Relaxed structures from a DFT study of interstitial Mo in Ga3AlAs4 (P-43m)

They can include metastable forms and reference structures, such as a clean host or a free molecule. Learned potentials proposed many of the starting structures, and made any amorphous part.

A periodic cell (Al6As24Ga18Mo, charge +4, atomic moments summing to 1.8 μB), relaxed in r2SCAN:
49
Lattice="-5.6712 -5.6712 5.6712 -5.6712 5.6712 5.6712 -5.6712 0 -11.3425" pbc="T T T"
As -7.081 -1.417 -9.907
As -7.087 1.418 -7.095
Ga -8.602 -2.672 -5.828
Al -5.663 0.053 -5.667
Ga -8.546 2.845 -5.726
As -9.879 -4.257 -4.261
As -12.755 -1.404 -4.256
As -7.099 -1.412 -4.252
As -9.924 1.421 -4.272
Ga -11.349 2.82 -2.861
Ga -11.369 -2.813 -2.84
Ga -8.531 0.045 -2.835
Ga -2.792 0.021 -2.837
Ga -5.507 -2.667 -2.749
As -9.855 -1.475 -1.489
As -12.793 1.401 -1.388
As -7.081 1.411 -1.436
As -4.16 -1.338 -1.327
As -10.019 4.168 -1.325
Al -11.257 -0.116 -0.107
Ga -8.505 -2.824 0.015
Al -5.681 0.025 0.021
Ga -8.468 2.831 -0.003
As -9.907 -4.255 1.426
As -12.753 -1.417 1.409
As -7.092 -1.417 1.4
As -9.962 1.397 1.418
As -4.251 1.434 1.412
As -7.095 4.257 1.416
Mo -12.813 1.433 1.479
Ga -5.698 -2.868 2.809
Ga -2.823 0.024 2.807
Ga -5.686 2.816 2.812
Ga -11.293 -2.826 2.872
Ga -8.509 -0.061 2.864
Ga -14.283 -0.198 2.958
As -4.349 -1.334 4.161
As -12.727 1.411 4.209
As -7.117 1.427 4.218
As -4.282 4.227 4.229
As -7.057 -4.247 4.281
As -9.899 -1.445 4.276
Al -5.66 5.62 5.649
Ga -8.478 -2.852 5.688
Al -11.297 -0.05 5.679
Al -5.711 0.036 5.67
Ga -8.474 2.806 5.692
As -9.924 1.423 7.086
Ga -8.564 -0.056 8.496

A periodic cell (Al6As24Ga18Mo, charge +2, atomic moments summing to 1.6 μB), relaxed in r2SCAN:
49
Lattice="-5.6712 -5.6712 5.6712 -5.6712 5.6712 5.6712 -5.6712 0 -11.3425" pbc="T T T"
As -7.078 -1.395 -9.907
As -7.092 1.423 -7.079
Ga -8.641 -2.703 -5.82
Ga -8.554 2.83 -5.699
Al -5.687 0.022 -5.646
As -9.913 -4.218 -4.256
As -12.768 -1.4 -4.24
As -7.105 -1.438 -4.234
As -9.945 1.424 -4.245
As -4.256 1.423 -4.242
Ga -11.36 -2.811 -2.82
Ga -8.522 0.021 -2.831
Ga -2.8 0.046 -2.834
Ga -11.351 2.849 -2.834
Ga -5.645 2.835 -2.789
Ga -5.53 -2.701 -2.694
As -7.066 -4.213 -1.416
As -9.904 -1.424 -1.445
As -12.799 1.431 -1.4
As -7.105 1.427 -1.409
As -9.982 4.225 -1.354
As -4.18 -1.311 -1.326
Ga -8.53 -2.814 0.009
Al -11.327 -0.084 -0.047
Al -17 -0.006 -0.004
Al -5.703 0.039 0.039
Ga -8.503 2.85 0.014
As -12.755 -1.463 1.41
As -7.12 -1.4 1.416
As -9.965 1.434 1.437
As -4.265 1.452 1.424
As -7.1 4.272 1.425
Mo -12.812 1.448 1.461
Ga -5.706 -2.83 2.819
Ga -2.826 0.046 2.808
Ga -5.694 2.842 2.838
Ga -14.233 -0.147 2.918
Ga -8.539 -0.02 2.863
As -4.338 -1.311 4.177
As -7.126 1.438 4.245
As -7.07 -4.226 4.281
As -9.925 -1.421 4.279
As -4.281 4.248 4.254
Ga -8.504 -2.825 5.688
Al -11.329 -0.011 5.676
Al -5.721 0.04 5.688
Ga -8.488 2.839 5.704
As -9.937 1.437 7.096
Ga -8.557 -0.024 8.511

A periodic cell (Al6As24Ga18Mo), relaxed in r2SCAN:
49
Lattice="-5.6712 -5.6712 5.6712 -5.6712 5.6712 5.6712 -5.6712 0 -11.3425" pbc="T T T"
Ga -8.489 0.008 -8.515
As -7.087 1.426 -7.09
Ga -8.577 -2.785 -5.735
Al -5.668 0.015 -5.675
Ga -8.52 2.842 -5.678
As -9.974 -4.264 -4.254
As -7.079 -1.376 -4.263
As -9.934 1.422 -4.253
As -12.754 4.25 -4.255
Ga -2.826 0.01 -2.857
Ga -11.348 -2.825 -2.838
Ga -5.603 -2.778 -2.778
Ga -8.501 0.008 -2.846
Ga -11.346 2.831 -2.831
As -9.899 -1.431 -1.453
As -7.068 -4.255 -1.374
As -4.214 -1.393 -1.39
As -12.756 1.393 -1.433
As -7.081 1.42 -1.42
As -9.941 4.233 -1.392
Al -11.294 -0.041 -0.057
Ga -8.508 -2.83 -0.011
Al -5.679 0.004 0.004
Ga -8.492 2.834 -0.001
As -9.92 -4.247 1.411
As -12.735 -1.424 1.391
As -7.095 -1.414 1.414
Mo -12.781 1.438 1.438
As -9.909 1.394 1.39
As -4.249 1.416 1.413
As -7.08 4.251 1.418
Ga -11.331 -2.827 2.84
Ga -5.686 -2.844 2.814
Ga -8.526 -0.017 2.842
Ga -5.681 2.818 2.832
Ga -14.23 -0.057 2.896
As -7.078 -4.261 4.245
As -4.284 -1.389 4.221
As -4.269 4.236 4.245
As -9.916 -1.433 4.265
As -7.099 1.407 4.253
Ga -8.491 -2.848 5.668
Al -11.325 -0.018 5.667
Al -5.682 0.007 5.683
Ga -8.492 2.816 5.689
Al -5.665 5.654 5.658
As -7.096 -1.414 7.087
As -9.926 1.41 7.09
Ga -8.529 -0.02 8.515

A periodic cell (Al6As24Ga18Mo, charge -2), relaxed in r2SCAN with forces of up to 0.11 eV/Å left:
49
Lattice="-5.6712 -5.6712 5.6712 -5.6712 5.6712 5.6712 -5.6712 0 -11.3425" pbc="T T T"
As -9.794 -1.438 -7.07
As -7.144 1.391 -7.051
Al -11.272 -0.058 -5.684
Al -5.648 0.034 -5.664
Ga -8.545 2.845 -5.656
Ga -8.365 -2.853 -5.521
As -10.263 -3.904 -4.391
As -12.704 -1.482 -4.308
As -12.705 4.25 -4.289
As -7.016 -1.344 -4.189
As -9.939 1.414 -4.241
Ga -2.811 0.012 -2.852
Ga -5.66 -2.811 -2.775
Ga -8.519 0.013 -2.825
Ga -11.33 2.858 -2.821
Ga -5.657 2.765 -2.709
Ga -11.389 -2.759 -2.63
As -12.814 1.316 -1.609
As -7.113 -4.205 -1.37
As -4.213 -1.391 -1.403
As -9.89 4.305 -1.429
As -9.924 -1.305 -1.323
As -7.124 1.386 -1.334
Al -16.874 -0.023 0.035
Al -5.654 -0.015 0.033
Ga -8.518 2.881 0.027
Ga -8.509 -2.77 0.06
Al -11.42 0.084 0.108
Mo -14.113 0.192 0.317
As -12.562 -1.656 1.327
As -9.908 -4.237 1.443
As -4.217 1.409 1.387
As -7.066 4.256 1.417
As -7.047 -1.409 1.487
As -9.926 1.465 1.456
Ga -8.5 0.021 2.846
Ga -2.8 -0.021 2.792
Ga -14.156 0.123 2.763
Ga -5.647 2.798 2.83
Ga -5.618 -2.835 2.908
As -7.034 -4.323 4.239
As -9.899 -1.408 4.285
As -7.059 1.389 4.281
Ga -8.439 -2.885 5.632
Al -11.361 0.018 5.655
Ga -8.467 2.849 5.664
As -9.972 1.478 7.012
Ga -8.532 -0.034 8.254
As -9.865 -1.373 9.808

A periodic cell (Al6As24Ga18Mo, charge -2, atomic moments summing to 1.5 μB), relaxed in r2SCAN with forces of up to 0.20 eV/Å left:
49
Lattice="-5.6712 -5.6712 5.6712 -5.6712 5.6712 5.6712 -5.6712 0 -11.3425" pbc="T T T"
As -9.821 -1.436 -7.067
As -7.123 1.387 -7.051
Al -11.317 -5.621 -5.691
Al -5.664 0.008 -5.657
Ga -8.347 -2.876 -5.622
Al -11.298 -0.067 -5.646
Ga -8.49 2.774 -5.611
As -10.324 -3.892 -4.405
As -12.754 -1.459 -4.245
As -7.062 -1.362 -4.198
As -9.954 1.415 -4.223
Ga -2.812 -0.02 -2.875
Ga -5.655 -2.811 -2.809
Ga -8.542 0.008 -2.797
Ga -5.588 2.759 -2.769
Ga -11.312 2.938 -2.839
Ga -11.38 -2.759 -2.621
As -12.589 1.265 -1.645
As -7.069 -4.217 -1.383
As -15.57 -1.417 -1.412
As -4.209 -1.409 -1.413
As -7.086 1.395 -1.38
As -9.875 4.348 -1.441
As -9.914 -1.356 -1.281
Ga -8.464 -2.811 0.043
Al -5.648 -0.016 0.008
Ga -8.511 2.868 -0.024
Al -11.436 0.007 0.131
Mo -14.12 0.267 0.245
As -9.882 -4.273 1.406
As -4.22 1.405 1.379
As -9.924 1.452 1.425
As -7.059 4.23 1.406
As -12.722 -1.601 1.524
As -7.047 -1.399 1.463
Ga -8.49 0.033 2.834
Ga -2.82 -0.011 2.806
Ga -14.207 0.225 2.75
Ga -5.633 2.798 2.833
Ga -5.622 -2.815 2.877
As -7.082 -4.275 4.187
As -9.88 -1.405 4.269
As -7.046 1.383 4.28
Ga -8.446 -2.861 5.65
Al -11.339 -0.002 5.66
Ga -8.462 2.834 5.672
As -7.055 4.284 7.041
As -9.942 1.444 7.058
Ga -8.523 -0.011 8.408

A periodic cell (Al6As24Ga18Mo, charge -4), relaxed in r2SCAN with forces of up to 0.16 eV/Å left:
49
Lattice="-5.6712 -5.6712 5.6712 -5.6712 5.6712 5.6712 -5.6712 0 -11.3425" pbc="T T T"
As -7.056 1.4 -7.122
Al -11.321 -5.656 -5.667
Ga -8.592 -2.829 -5.75
Al -5.667 -0.064 -5.704
Ga -8.444 2.894 -5.72
As -9.963 1.529 -4.361
As -9.728 -4.437 -4.349
As -7.238 -1.296 -4.329
As -12.686 -1.513 -4.218
As -4.327 1.321 -4.177
Ga -14.137 -0.004 -2.868
Ga -8.51 0.234 -2.904
Ga -11.118 -3.033 -2.844
Ga -2.808 -0.021 -2.791
Ga -11.351 2.861 -2.842
Mo -8.401 -3.099 -2.539
As -4.311 -1.458 -1.551
As -10.042 -1.115 -1.606
As -9.902 4.26 -1.464
As -12.755 1.438 -1.425
As -7.073 1.49 -1.397
As -6.625 -3.606 -0.779
Ga -8.902 -2.875 -0.081
Al -5.72 -0.083 -0.061
Al -11.386 -0.006 0.041
Ga -8.58 2.829 0.005
As -7.226 -1.443 1.355
As -1.453 -1.408 1.385
As -9.887 1.346 1.419
As -4.283 1.373 1.363
As -7.112 4.195 1.445
As -12.818 -1.366 1.457
Ga -11.547 2.622 2.635
Ga -5.694 -2.842 2.7
Ga -11.36 -2.807 2.796
Ga -2.847 0.014 2.816
Ga -5.674 2.786 2.834
Ga -8.455 -0.014 2.874
Ga -13.532 0.08 3.53
As -7.04 -4.239 4.215
As -9.891 -1.456 4.248
As -4.326 -1.393 4.183
As -7.116 1.443 4.31
Al -11.536 -0.118 5.483
Ga -8.476 -2.855 5.659
Al -5.703 -0.01 5.686
Ga -8.62 2.853 5.663
As -9.952 1.297 7.032
As -9.921 -1.411 9.876

A periodic cell (Al6As24Ga18Mo, charge -4, atomic moments summing to 1.6 μB), relaxed in r2SCAN with forces of up to 0.12 eV/Å left:
49
Lattice="-5.6712 -5.6712 5.6712 -5.6712 5.6712 5.6712 -5.6712 0 -11.3425" pbc="T T T"
As -7.042 1.433 -7.144
Ga -8.602 -2.803 -5.743
Al -5.66 -0.065 -5.719
Ga -8.454 2.858 -5.713
As -9.9 -4.276 -4.3
As -7.218 -1.299 -4.35
As -9.976 1.513 -4.324
As -4.338 1.267 -4.142
Ga -11.317 -2.823 -2.939
Ga -8.542 0.159 -2.885
Ga -2.786 -0.043 -2.755
Ga -11.357 2.873 -2.81
Mo -8.29 -3.181 -2.604
As -4.296 -1.453 -1.509
As -9.985 -1.274 -1.54
As -9.883 4.262 -1.465
As -12.771 1.424 -1.399
As -7.082 1.458 -1.408
As -6.451 -3.484 -0.667
Ga -8.839 -3.182 -0.156
Al -11.375 -0.053 0.026
Al -5.724 -0.091 -0.029
Al -16.99 0.011 -0.005
Ga -8.572 2.823 0.001
As -12.806 -1.418 1.432
As -7.229 -1.447 1.363
As -1.438 -1.397 1.397
As -9.865 1.303 1.391
As -4.282 1.401 1.361
As -7.117 4.202 1.435
Ga -11.469 2.602 2.638
Ga -5.688 -2.792 2.715
Ga -11.359 -2.821 2.799
Ga -2.829 0.045 2.796
Ga -5.682 2.811 2.824
Ga -8.427 -0.013 2.881
Ga -13.455 0.011 3.535
As -7.019 -4.225 4.228
As -9.91 -1.437 4.228
As -4.3 -1.357 4.174
As -7.116 1.477 4.314
Al -11.616 -0.126 5.417
Ga -8.505 -2.849 5.623
Al -5.696 0.022 5.657
Ga -8.61 2.857 5.703
As -9.988 1.324 7.042
As -7.133 -1.393 7.06
Ga -8.53 0.061 8.493
As -9.918 -1.418 9.89

A periodic cell (Al6As24Ga18Mo, charge +6), relaxed in r2SCAN:
49
Lattice="-5.6712 -5.6712 5.6712 -5.6712 5.6712 5.6712 -5.6712 0 -11.3425" pbc="T T T"
As -7.063 1.359 -7.121
Ga -8.509 -2.621 -5.671
Ga -8.502 2.649 -5.678
Al -5.667 0.017 -5.638
As -9.898 -4.282 -4.26
As -7.044 -1.408 -4.215
As -9.943 1.361 -4.228
Ga -11.176 3.025 -3.017
Ga -8.458 0.012 -2.833
Ga -2.861 -0.027 -2.823
Ga -11.493 -2.651 -2.67
Ga -5.449 2.665 -2.653
As -7.025 -4.218 -1.393
As -15.578 -1.412 -1.397
As -9.83 -1.441 -1.429
As -4.267 -1.41 -1.423
As -12.784 1.404 -1.409
As -7.095 1.426 -1.414
As -9.944 4.231 -1.355
Ga -8.455 -2.846 0.04
Mo -14.172 0.016 -0.006
Al -11.141 -0.002 0.009
Al -5.671 -0.014 -0.005
Al -0.2 -0.003 -0.015
Ga -8.482 2.811 0.014
As -9.89 -4.259 1.389
As -12.784 -1.409 1.402
As -7.071 -1.408 1.418
As -1.507 -1.444 1.429
As -4.238 1.419 1.403
As -7.115 4.289 1.404
As -9.888 1.44 1.46
Ga -5.875 2.664 2.642
Ga -5.701 -2.831 2.821
Ga -8.474 -0.025 2.823
Ga -2.88 0.011 2.831
Ga -11.309 2.837 2.842
Ga -14.146 -0.003 3.048
As -7.118 -4.23 4.205
As -4.298 -1.406 4.213
As -9.891 -1.382 4.268
As -7.113 1.421 4.277
Ga -8.522 -2.861 5.65
Al -5.674 0.019 5.635
Ga -8.554 2.826 5.626
Al -11.341 -0.033 5.67
As -7.07 -1.436 7.024
As -9.982 1.452 7.061
Ga -8.535 -0.004 8.295

A periodic cell (Al6As24Ga18Mo, charge -3, atomic moments summing to 0.8 μB), relaxed in r2SCAN with forces of up to 0.14 eV/Å left:
49
Lattice="-5.6712 -5.6712 5.6712 -5.6712 5.6712 5.6712 -5.6712 0 -11.3425" pbc="T T T"
As -7.056 -1.377 -9.953
Ga -8.487 0.014 -8.51
As -9.785 -1.45 -7.06
As -7.173 1.439 -6.976
Al -11.265 -0.07 -5.659
Ga -8.245 -2.91 -5.649
Al -5.681 0.027 -5.641
Ga -8.528 2.956 -5.563
As -10.3 -3.761 -4.517
As -12.702 -1.483 -4.271
As -7.05 -1.355 -4.185
As -9.938 1.444 -4.242
Ga -2.789 -0.014 -2.864
Ga -5.671 -2.826 -2.796
Ga -8.563 0.003 -2.809
Ga -11.354 2.897 -2.829
Ga -5.59 2.721 -2.746
Ga -11.357 -2.828 -2.615
As -12.643 1.215 -1.658
As -7.114 -4.239 -1.402
As -4.216 -1.403 -1.422
As -7.107 1.379 -1.359
As -9.922 4.321 -1.419
As -9.929 -1.352 -1.281
Ga -8.46 -2.798 0.041
Al -16.882 0 0.049
Al -5.647 -0.02 0.02
Ga -8.526 2.871 -0.006
Al -11.457 0.003 0.134
Mo -14.195 0.212 0.262
As -9.867 -4.274 1.415
As -9.937 1.447 1.428
As -4.207 1.41 1.368
As -7.057 4.228 1.401
As -7.037 -1.409 1.482
As -12.642 -1.54 1.589
Ga -14.297 0.179 2.738
Ga -8.501 0.027 2.838
Ga -5.629 2.783 2.829
Ga -5.609 -2.831 2.904
As -7.032 -4.326 4.23
As -9.877 -1.421 4.278
As -7.051 1.384 4.287
Ga -8.411 -2.87 5.632
Al -11.356 0.001 5.639
Ga -8.466 2.862 5.668
As -9.96 1.47 7.013
Ga -8.537 -0.035 8.287
As -9.898 -1.357 9.806

A periodic cell (Al6As24Ga18Mo, charge -1, atomic moments summing to 0.8 μB), relaxed in r2SCAN:
49
Lattice="-5.6712 -5.6712 5.6712 -5.6712 5.6712 5.6712 -5.6712 0 -11.3425" pbc="T T T"
Ga -8.495 0.014 -8.513
As -7.098 1.423 -7.077
Ga -8.588 -2.791 -5.721
Al -5.668 0.008 -5.677
Ga -8.526 2.84 -5.669
Al -11.348 0.004 -5.65
As -9.99 -4.265 -4.261
As -7.072 -1.378 -4.26
As -9.932 1.418 -4.24
Ga -2.831 0.008 -2.866
Ga -11.365 -2.841 -2.845
Ga -5.598 -2.796 -2.79
Ga -8.493 -0.001 -2.838
Ga -11.347 2.832 -2.822
As -9.908 -1.437 -1.456
As -4.218 -1.393 -1.397
As -12.748 1.392 -1.424
As -7.071 1.424 -1.42
As -9.927 4.228 -1.386
Al -11.288 -0.035 -0.053
Ga -8.501 -2.831 -0.022
Al -5.678 0.004 0.002
Ga -8.484 2.818 0.018
As -9.917 -4.244 1.4
As -12.736 -1.419 1.384
As -7.083 -1.421 1.412
As -1.421 -1.422 1.422
Mo -12.797 1.43 1.427
As -9.916 1.382 1.392
As -4.254 1.416 1.409
As -7.068 4.259 1.417
Ga -5.684 -2.851 2.811
Ga -11.329 -2.823 2.828
Ga -8.496 0.005 2.836
Ga -5.671 2.826 2.832
Ga -14.248 -0.045 2.885
As -7.094 -4.261 4.24
As -9.906 -1.423 4.25
As -4.284 -1.394 4.225
As -12.738 1.411 4.292
As -7.075 1.42 4.272
As -4.269 4.244 4.253
Ga -8.502 -2.842 5.666
Al -11.318 -0.014 5.66
Ga -8.494 2.824 5.688
Al -5.685 5.657 5.658
As -7.105 -1.413 7.088
As -9.922 1.411 7.09
Ga -8.523 -0.012 8.521

A periodic cell (Al6As24Ga18Mo, charge +1, atomic moments summing to 0.8 μB), relaxed in r2SCAN:
49
Lattice="-5.6712 -5.6712 5.6712 -5.6712 5.6712 5.6712 -5.6712 0 -11.3425" pbc="T T T"
As -7.099 -1.404 -9.912
As -7.091 1.438 -7.09
Ga -8.575 -2.695 -5.74
Al -5.676 0.051 -5.659
Ga -8.54 2.843 -5.684
Al -11.332 5.659 -5.662
As -9.921 -4.25 -4.24
As -7.108 -1.331 -4.241
As -9.953 1.439 -4.245
Ga -11.348 -2.811 -2.838
Ga -5.598 -2.699 -2.781
Ga -8.538 0.048 -2.816
Ga -2.817 0.032 -2.833
Ga -11.375 2.842 -2.825
As -7.082 -4.246 -1.419
As -9.908 -1.423 -1.442
As -4.216 -1.354 -1.365
As -12.79 1.41 -1.398
As -7.102 1.44 -1.404
As -9.987 4.224 -1.356
Ga -8.505 -2.812 -0.005
Al -11.314 -0.066 -0.035
Al -5.695 0.031 0.023
Ga -8.505 2.856 0.022
As -9.915 -4.231 1.424
As -12.759 -1.434 1.416
As -7.098 -1.405 1.421
As -9.937 1.412 1.416
As -4.264 1.438 1.427
As -7.094 4.272 1.429
Mo -12.802 1.453 1.459
Ga -5.7 -2.838 2.831
Ga -2.833 0.03 2.829
Ga -5.694 2.837 2.84
Ga -11.326 -2.824 2.866
Ga -14.25 -0.131 2.92
Ga -8.532 -0.02 2.851
As -4.314 -1.353 4.216
As -7.122 1.431 4.249
As -7.078 -4.242 4.283
As -9.922 -1.42 4.276
As -4.281 4.247 4.256
Ga -8.505 -2.83 5.689
Al -11.337 -0.01 5.669
Al -5.709 0.035 5.686
Ga -8.506 2.833 5.697
As -7.096 -1.4 7.096
As -9.941 1.428 7.098
Ga -8.546 -0.022 8.518

A periodic cell (Al6As24Ga18Mo, charge +3, atomic moments summing to 2.5 μB), relaxed in r2SCAN:
49
Lattice="-5.6712 -5.6712 5.6712 -5.6712 5.6712 5.6712 -5.6712 0 -11.3425" pbc="T T T"
As -7.075 -1.411 -9.904
As -7.092 1.416 -7.079
Ga -8.645 -2.704 -5.82
Al -5.668 0.028 -5.664
Ga -8.543 2.848 -5.711
As -9.905 -4.261 -4.255
As -12.751 -1.413 -4.253
As -7.089 -1.438 -4.253
As -9.923 1.419 -4.263
Ga -11.35 2.818 -2.853
Ga -11.372 -2.833 -2.831
Ga -8.515 0.023 -2.843
Ga -2.793 0.029 -2.844
Ga -5.507 -2.705 -2.712
As -9.86 -1.48 -1.488
As -12.793 1.402 -1.394
As -7.083 1.418 -1.441
As -4.161 -1.333 -1.333
As -10.003 4.172 -1.339
Al -11.239 -0.104 -0.122
Ga -8.505 -2.839 0.008
Al -5.681 0.031 0.016
Ga -8.473 2.826 -0.002
As -9.917 -4.255 1.419
As -12.748 -1.396 1.405
As -7.096 -1.413 1.393
Mo -12.787 1.434 1.447
As -9.947 1.4 1.42
As -4.249 1.436 1.41
As -7.094 4.257 1.412
Ga -5.7 -2.854 2.806
Ga -2.828 0.031 2.808
Ga -5.685 2.819 2.814
Ga -11.298 -2.824 2.862
Ga -8.509 -0.051 2.865
Ga -14.294 -0.157 2.962
As -4.342 -1.331 4.166
As -12.729 1.412 4.231
As -7.111 1.426 4.228
As -4.282 4.23 4.233
As -7.06 -4.247 4.27
As -9.9 -1.44 4.273
Al -5.661 5.632 5.645
Ga -8.485 -2.848 5.679
Al -11.297 -0.04 5.674
Al -5.708 0.033 5.675
Ga -8.471 2.815 5.696
As -9.923 1.424 7.088
Ga -8.558 -0.053 8.495

A periodic cell (Al6As24Ga18Mo, charge +5, atomic moments summing to 0.8 μB), relaxed in r2SCAN:
49
Lattice="-5.6712 -5.6712 5.6712 -5.6712 5.6712 5.6712 -5.6712 0 -11.3425" pbc="T T T"
As -7.069 1.367 -7.113
Ga -8.504 -2.644 -5.681
Ga -8.502 2.678 -5.67
Al -5.663 0.013 -5.645
As -9.919 -4.26 -4.247
As -7.044 -1.411 -4.227
As -9.94 1.368 -4.232
Ga -11.201 3.001 -2.991
Ga -8.459 0.006 -2.837
Ga -2.859 -0.025 -2.822
Ga -11.469 -2.676 -2.686
Ga -5.484 2.688 -2.687
As -9.84 -1.43 -1.426
As -4.264 -1.417 -1.421
As -12.752 1.424 -1.427
As -7.091 1.419 -1.414
As -9.934 4.235 -1.365
Ga -8.462 -2.847 0.022
Mo -14.177 0.013 -0.008
Al -11.174 0.012 -0.003
Al -5.672 -0.02 -0.005
Al -0.174 0.013 0.001
Ga -8.476 2.813 0.012
As -9.89 -4.261 1.389
As -12.751 -1.421 1.414
As -7.078 -1.416 1.415
As -1.498 -1.435 1.426
As -9.885 1.434 1.447
As -4.243 1.413 1.403
As -7.107 4.284 1.411
Ga -5.844 2.684 2.678
Ga -5.703 -2.836 2.824
Ga -8.477 -0.021 2.819
Ga -2.879 0.006 2.833
Ga -11.306 2.83 2.837
Ga -14.144 -0.006 3.014
As -7.121 -4.236 4.215
As -4.3 -1.405 4.222
As -9.897 -1.386 4.261
As -12.703 1.441 4.27
As -7.115 1.417 4.28
As -4.262 4.254 4.262
Al -5.68 0.014 5.645
Ga -8.549 2.826 5.643
Ga -8.528 -2.859 5.651
Al -11.341 -0.03 5.669
As -7.079 -1.437 7.037
As -9.978 1.441 7.067
Ga -8.524 0.011 8.328

A periodic cell (Al12As48Ga36Mo, charge +2, atomic moments summing to 1.6 μB), relaxed in r2SCAN:
97
Lattice="5.6712 11.3425 5.6712 5.6712 5.6712 -11.3425 -5.6712 11.3425 -5.6712" pbc="T T T"
Ga 2.756 16.833 -14.09
As 4.241 12.762 -12.761
As 4.25 24.097 -12.76
As 1.347 15.53 -12.685
Al 5.646 11.369 -11.319
Ga 2.85 14.153 -11.301
Al -0.022 17.038 -11.313
Ga 2.816 19.882 -11.335
Al 5.649 22.712 -11.312
As 4.257 9.915 -9.933
As 1.405 12.743 -9.912
As 7.088 12.755 -9.915
As -1.426 15.584 -9.925
As 4.261 15.606 -9.929
As 1.424 18.435 -9.925
As 7.076 18.427 -9.926
As 4.258 21.267 -9.919
As 7.092 24.106 -9.911
Ga 5.673 8.533 -8.484
Ga 2.857 11.349 -8.513
Ga 8.482 11.337 -8.476
Ga 0.024 14.205 -8.505
Ga 5.678 14.187 -8.495
Ga 2.856 17.034 -8.51
Ga 8.503 17.009 -8.504
Ga 5.673 19.848 -8.499
Ga 0.002 19.852 -8.499
Ga 2.824 22.677 -8.505
Ga 8.502 22.673 -8.501
Ga 5.635 25.496 -8.521
As 4.26 7.082 -7.098
As 1.452 9.9 -7.125
As 7.067 9.943 -7.064
As -1.422 12.755 -7.092
As 4.249 12.765 -7.08
As 1.427 15.617 -7.099
As 7.09 15.6 -7.083
As 4.258 18.437 -7.078
As 9.927 18.425 -7.076
As 1.411 21.265 -7.085
As 7.085 21.267 -7.083
As 4.243 24.089 -7.086
Ga -2.945 14.281 -5.834
Ga 2.854 8.505 -5.673
Al 0.047 11.264 -5.723
Ga 2.836 14.209 -5.692
Ga 8.507 14.183 -5.671
Al 0.002 16.991 -5.679
Al 5.67 17.009 -5.675
Ga 2.824 19.845 -5.674
Ga 8.498 19.842 -5.671
Al 5.664 22.679 -5.674
Al 5.66 11.365 -5.646
As 1.414 7.1 -4.271
As -1.405 9.887 -4.268
As 4.257 15.592 -4.251
As 9.93 15.608 -4.255
As 1.403 18.417 -4.258
As 7.084 18.421 -4.258
As 4.25 21.266 -4.255
As 4.247 9.929 -4.248
As -4.225 12.777 -4.248
Mo -1.46 12.777 -4.215
As 1.409 12.762 -4.249
As 7.095 12.766 -4.249
As -1.436 15.558 -4.237
Ga 2.856 5.704 -2.868
Ga 2.869 17.046 -2.86
Ga -0.019 19.832 -2.853
Ga 5.667 19.841 -2.854
Ga 0.031 8.492 -2.803
Ga 2.835 11.315 -2.804
Ga 5.676 14.176 -2.834
Ga 8.499 17.011 -2.837
Ga 2.805 22.65 -2.843
Ga 0.155 14.287 -2.72
As 1.341 4.333 -1.495
As 4.255 7.079 -1.408
As 1.427 9.907 -1.396
As -1.426 12.781 -1.442
As 4.255 12.759 -1.42
As 7.083 15.599 -1.416
As 4.268 18.442 -1.411
As 1.395 21.25 -1.43
As 1.496 15.678 -1.34
Ga 2.85 8.493 0.023
Al 0.01 11.331 -0.014
Al 5.671 11.336 -0.002
Ga 2.86 14.149 0.029
Ga 8.497 14.173 -0.01
Al 5.672 17.009 -0.001
Ga 2.8 19.834 -0.032
Al 0.014 22.67 -0.009
As 4.254 9.933 1.419
As 7.089 12.757 1.416
As 4.255 15.6 1.418
Ga 5.641 14.148 2.813
